Simulation summary

We ran DFT (r2SCAN) on monoclinic In₂Au₈Mn [C2/m, No. 12] and found that its absolute local spin moment on Mn including SOC is 4.21 μB. When KCoO2 [P4/nmm] is calculated with r2SCAN+U, the main component V_zz of the EFG tensor at K is 2.67 ×10²¹ V/m², the EFG asymmetry parameter η at the K site is 0.02, the absolute value of the nuclear quadrupole coupling constant of potassium is 3.90 MHz, the highest NQR transition frequency for K is 1.95 MHz, the main component V_zz of the EFG tensor at Co is 12.7 ×10²¹ V/m² and the EFG asymmetry parameter η at the Co site is 0.07.